Compound, System, Functional, Remark, (+2/0) charge transition level above the VBM of monolayer WS2 [eV]
V_O–NH complex near the a-HfO2/monolayer WS2 interface, 1.1 Å into the amorphous HfO2 from interface 1, HISS, one site in one model; the passivant doesn't stay bonded at the defect; the same calculation in HSE06 missed its lab check, 0.97